compound  case  theory  number of vacant N sites left  number of vacant Si sites left  number of atoms left out of place (interstitial, shifted or on another element's site)  number of atoms that took a like atom's site  final distance of the struck atom from its site [Å]
Si3N4  N recoil, β-Si3N4 structure, off the threefold axes, bonded to 3 Si, 182-atom cell at 0 K, kicked about 3° off [-1010], 55° from pointing at a bonded neighbour, on a line that passes 0.5 Å from the N atom 4.1 Å ahead, one trajectory after a recoil of 17.2 eV  r2SCAN molecular dynamics  1  0.00  1  0.00  3.3